Q: What does RPBE//r²SCAN+rVV10 give for a full inhibitor layer of aniline (bound by aniline → C6H6N* + ½ H2) on clean Cu(110) surface (1.08 nm² cell, 3.7 molecules per nm²) (remark: r2SCAN+rVV10 missed its lab check on layers' densities and losses)?
A: The mean reaction energy, ΔE_rxn, per molecule is 0.51 eV and the ΔE for re-adding the most weakly bound molecule to the layer is 0.59 eV.

Task: estimate the r²SCAN+rVV10 result for a full inhibitor layer of p-toluidine (bound by toluidine → C7H8N* + ½ H2) on clean Ru(0001) surface (1.57 nm² cell, 1.9 molecules per nm²) (remark: this method missed its lab check on layers' densities and losses).
Answer: mean reaction energy, ΔE_rxn, per molecule -2.86 eV and ΔE for re-adding the most weakly bound molecule to the layer -2.76 eV

Q: What does r²SCAN+rVV10 give for a full inhibitor layer of pentanenitrile (bound by BuCN → C5H8N* + ½ H2) on clean Mo(110) surface (1.54 nm² cell, 2.6 molecules per nm²) (remark: this method missed its lab check on layers' densities and losses)?
A: The mean reaction energy, ΔE_rxn, per molecule is -3.09 eV and the ΔE for re-adding the most weakly bound molecule to the layer is -2.56 eV.

Q: What does r²SCAN+rVV10 give for a full inhibitor layer of aniline (bound by aniline + OH* → C6H6N* + H2O) on amorphous HfO2 with 6.7 OH per 100 Å² of surface (1.19 nm² cell, 4.2 molecules per nm²) (remark: this method missed its lab check on layers' densities and losses; one patch of a glass that a learned potential made; the full layer is unfavourable at 200 °C and 100 Pa)?
A: The mean reaction energy, ΔE_rxn, per molecule is 0.38 eV and the ΔE for re-adding the most weakly bound molecule to the layer is 0.74 eV.